Calculated properties

amorphous InGaZnO_x (In/Ga/Zn molar ratio 1/3/2), O atom (bonded to 1 In and 2 Ga; 3.80 Å from the defect) at interstitial H (charge -1; as H on metal; nearest metals Zn at 1.6 Å, Ga at 2.2 Å, Zn at 2.7 Å, Ga at 2.9 Å and In at 3.0 Å) | HSE06 on r2SCAN geometries (remark: such values missed their lab check; a learned potential made the glass; usually not the lowest form at this charge) | nuclear quadrupole coupling constant C_Q of ¹⁷O 5.19 MHz
a-InGaZnO₄ (cooling rate 3 K/ps), O atom (bonded to 2 In, 1 Ga and 1 Zn at 1.97 to 2.24 Å), pristine, quenched model 8 | HSE06 on r2SCAN geometries (remark: such values missed their lab check; a learned potential made the glass; the sign means little, as η is near 1) | nuclear quadrupole coupling constant C_Q of ¹⁷O -2.01 MHz
amorphous indium gallium oxide with an atomic In:Ga ratio of 3:1, O atom (bonded to 3 In; 2.96 Å from the defect) at an O vacancy (charge 0; the missing O was bonded to 3 In; nearest metals In at 1.7 Å, In at 2.0 Å, In at 2.1 Å, In at 3.7 Å and In at 3.7 Å) | r2SCAN (remark: such values missed their lab check; a learned potential made the glass; the structure isn't a minimum in HSE06; it may ionize in a larger cell) | nuclear quadrupole coupling constant C_Q of ¹⁷O 5.57 MHz | quadrupolar asymmetry parameter η_Q 0.11
amorphous In-Ga-Zn oxide (In:Ga:Zn = 4:2:3), O atom (bonded to 2 In and 1 Zn; 3.22 Å from the defect) at an O vacancy holding one H (charge +1; as H on metal; the missing O was bonded to 1 In, 1 Ga and 1 Zn; nearest metals Ga at 1.8 Å, In at 2.1 Å, Zn at 2.4 Å, In at 3.2 Å and Zn at 3.3 Å) | HSE06 on r2SCAN geometries (remark: such values missed their lab check; a learned potential made the glass) | nuclear quadrupole coupling constant C_Q of ¹⁷O 5.31 MHz
amorphous InGaZnO_x (In/Ga/Zn molar ratio 1/1/4), O atom (bonded to 4 Zn; 3.54 Å from the defect) at an O vacancy (charge 0; the missing O was bonded to 2 Ga and 1 Zn; nearest metals Ga at 1.4 Å, Ga at 1.6 Å, Zn at 1.7 Å, Ga at 3.1 Å and Ga at 3.5 Å) | HSE06 on r2SCAN geometries (remark: such values missed their lab check; a learned potential made the glass) | nuclear quadrupole coupling constant C_Q of ¹⁷O -2.86 MHz
amorphous InGaZnO_x (In/Ga/Zn molar ratio 3/1/2), O atom (bonded to 3 In and 1 Ga at 1.95 to 2.27 Å), pristine, quenched model 7 | LAK on r2SCAN geometries (remark: such values missed their lab check; a learned potential made the glass) | nuclear quadrupole coupling constant C_Q of ¹⁷O 3.11 MHz
amorphous indium gallium oxide with an atomic In:Ga ratio of 1:2, O atom (bonded to 1 In and 2 Ga; to 2 Ga without the defect; 2.81 Å from the defect) at an O vacancy (charge 0; the missing O was bonded to 2 In and 2 Ga; nearest metals Ga at 1.5 Å, In at 1.9 Å, In at 2.3 Å, Ga at 2.5 Å and Ga at 3.4 Å) | LAK on r2SCAN geometries (remark: such values missed their lab check; a learned potential made the glass) | nuclear quadrupole coupling constant C_Q of ¹⁷O -4.23 MHz
amorphous In-Ga-Zn oxide (In:Ga:Zn = 5:1:6), O atom (bonded to 1 In and 2 Zn; to 2 In and 2 Zn without the defect; 3.17 Å from the defect) at interstitial H (charge -1; as a hydroxyl; nearest metals Zn at 2.4 Å, Zn at 2.5 Å, In at 2.6 Å, In at 2.6 Å and In at 3.1 Å) | LAK on r2SCAN geometries (remark: such values missed their lab check; a learned potential made the glass; it may ionize in a larger cell; metals trap two of the electrons, and in HSE06 such forms are almost never as stable as charge +1; includes a lasting rearrangement of the glass) | nuclear quadrupole coupling constant C_Q of ¹⁷O 5.13 MHz
amorphous InGaZnO_x (In/Ga/Zn molar ratio 2/3/1), O atom (neighbours Ga at 1.84 Å (which has 4 O), Ga at 1.84 Å (4 O), Zn at 2.21 Å (4 O); 2.7 Å from the defect) at an O vacancy holding one H (charge +1; as H on metal; the missing O was bonded to 1 In and 2 Ga; nearest metals Ga at 2.0 Å, In at 2.0 Å, Ga at 2.4 Å, Ga at 3.5 Å and Zn at 3.5 Å) | LAK on r2SCAN geometries (remark: such values missed their lab check; a learned potential made the glass) | nuclear quadrupole coupling constant C_Q of ¹⁷O 4.42 MHz | quadrupolar asymmetry parameter η_Q 0.57
amorphous InGaZnO_x (In/Ga/Zn molar ratio 2/1/1), O atom (bonded to 1 In, 1 Ga and 1 Zn; 2.84 Å from the defect) at an O vacancy (charge 0; the missing O was bonded to 1 In, 1 Ga and 1 Zn; nearest metals Ga at 1.5 Å, In at 1.7 Å, Zn at 2.0 Å, Ga at 3.1 Å and Zn at 3.5 Å) | r2SCAN (remark: such values missed their lab check; a learned potential made the glass) | nuclear quadrupole coupling constant C_Q of ¹⁷O 6.30 MHz | quadrupolar asymmetry parameter η_Q 0.31
amorphous Ga2O3, O atom (bonded to 3 Ga; 3.58 Å from the defect) at an O vacancy (charge +2; the missing O was bonded to 3 Ga; nearest metals Ga at 1.7 Å, Ga at 2.0 Å, Ga at 2.0 Å, Ga at 3.0 Å and Ga at 3.5 Å) | LAK on r2SCAN geometries (remark: such values missed their lab check; a learned potential made the glass; includes a lasting rearrangement of the glass) | nuclear quadrupole coupling constant C_Q of ¹⁷O 4.16 MHz
amorphous InGaZnO_x (In/Ga/Zn molar ratio 2/2/1), O atom (bonded to 3 Ga; 3.83 Å from the defect) at interstitial H (charge -1; as a hydroxyl; nearest metals Zn at 2.3 Å, Ga at 2.4 Å, Ga at 2.4 Å, In at 2.8 Å and In at 2.9 Å) | LAK on r2SCAN geometries (remark: such values missed their lab check; a learned potential made the glass; it may ionize in a larger cell; metals trap two of the electrons, and in HSE06 such forms are almost never as stable as charge +1) | nuclear quadrupole coupling constant C_Q of ¹⁷O 4.29 MHz
amorphous indium zinc oxide with an atomic In:Zn ratio of 5:1, O atom (bonded to 3 In; 3.21 Å from the defect) at an O vacancy holding one H (charge +1; as H on metal; the missing O was bonded to 4 In; nearest metals In at 2.2 Å, In at 2.3 Å, In at 2.5 Å, In at 2.7 Å and Zn at 2.9 Å) | HSE06 on r2SCAN geometries (remark: such values missed their lab check; a learned potential made the glass) | nuclear quadrupole coupling constant C_Q of ¹⁷O 5.08 MHz
amorphous InGaZnO_x (In/Ga/Zn molar ratio 1/2/1), O atom (bonded to 2 In, 1 Ga and 1 Zn; 3.00 Å from the defect) at an O vacancy holding two H (charge 0; as two H on metals; the missing O was bonded to 1 Ga and 3 Zn; nearest metals Zn at 1.7 Å, Zn at 1.9 Å, Zn at 1.9 Å, Ga at 2.4 Å and In at 3.5 Å) | HSE06 on r2SCAN geometries (remark: such values missed their lab check; a learned potential made the glass; includes a lasting rearrangement of the glass) | nuclear quadrupole coupling constant C_Q of ¹⁷O 2.89 MHz
amorphous indium zinc oxide with an atomic In:Zn ratio of 1:3, O atom (bonded to 4 Zn; 2.94 Å from the defect) at an O vacancy (charge +2; the missing O was bonded to 1 In and 3 Zn; nearest metals Zn at 1.9 Å, In at 2.6 Å, Zn at 2.7 Å, Zn at 2.7 Å and Zn at 3.1 Å) | LAK on r2SCAN geometries (remark: such values missed their lab check; a learned potential made the glass) | nuclear quadrupole coupling constant C_Q of ¹⁷O -1.97 MHz
amorphous In-Ga-Zn oxide (In:Ga:Zn = 1:3:6), O atom (bonded to 1 Ga and 3 Zn; 2.96 Å from the defect) at an O vacancy holding one H (charge -1; as H on metal; the missing O was bonded to 1 Ga and 3 Zn; nearest metals Ga at 1.8 Å, Zn at 1.9 Å, Zn at 2.2 Å, Zn at 2.6 Å and Zn at 3.3 Å) | r2SCAN (remark: such values missed their lab check; a learned potential made the glass; metals trap two of the electrons, and in HSE06 such forms are almost never as stable as charge +1) | nuclear quadrupole coupling constant C_Q of ¹⁷O 3.36 MHz | quadrupolar asymmetry parameter η_Q 0.15
amorphous InGaZnO_x (In/Ga/Zn molar ratio 10/1/1), O atom (bonded to 2 In and 2 Zn; 2.37 Å from the defect) at an O vacancy holding one H (charge -1; as H on metal; the missing O was bonded to 4 In; nearest metals In at 2.2 Å, In at 2.4 Å, In at 2.5 Å, In at 2.6 Å and In at 2.6 Å) | r2SCAN (remark: such values missed their lab check; a learned potential made the glass; it may ionize in a larger cell; metals trap two of the electrons, and in HSE06 such forms are almost never as stable as charge +1) | nuclear quadrupole coupling constant C_Q of ¹⁷O 2.43 MHz | quadrupolar asymmetry parameter η_Q 0.82
amorphous InGaZnO_x (In/Ga/Zn molar ratio 2/1/2), O atom (bonded to 1 Ga and 2 Zn at 1.81 to 1.93 Å), pristine, quenched model 2 | r2SCAN (remark: such values missed their lab check; a learned potential made the glass) | nuclear quadrupole coupling constant C_Q of ¹⁷O 4.60 MHz | quadrupolar asymmetry parameter η_Q 0.59
amorphous InGaZnO_x (In/Ga/Zn molar ratio 3/1/1), O atom (bonded to 1 In, 1 Ga and 1 Zn; 3.30 Å from the defect) at interstitial H (charge +1; as a hydroxyl; nearest metals Ga at 2.4 Å, Zn at 2.7 Å, Zn at 2.8 Å, Zn at 2.9 Å and Ga at 3.0 Å) | r2SCAN (remark: such values missed their lab check; a learned potential made the glass) | nuclear quadrupole coupling constant C_Q of ¹⁷O 5.58 MHz | quadrupolar asymmetry parameter η_Q 0.44